DFT results

When PdCu$_5$Zn$_6$ (space group C2/m) is calculated with PBEsol, the density of states within about 0.4 eV of the Fermi level is 0.289 states/eV per atom.